{"formula": "indium monoarsenide (InAs)", "sg": "#216", "case": "in biaxial tension in (100), equal strains in the plane, free along its normal", "xc": "DFT-r2SCAN", "separation of the indium–arsenic neighbours most extended by the load when biaxially strained by 10% [Å]": 2.730, "separation of the indium–arsenic neighbours most extended by the load when biaxially strained by 12% [Å]": 2.747, "separation of the indium–arsenic neighbours most extended by the load when biaxially strained by 14% [Å]": 2.766, "separation of the indium–arsenic neighbours most extended by the load when biaxially strained by 16% [Å]": 2.785, "separation of the indium–arsenic neighbours most extended by the load when biaxially strained by 18% [Å]": 2.802, "separation of the indium–arsenic neighbours most extended by the load when biaxially strained by 20% [Å]": 2.817}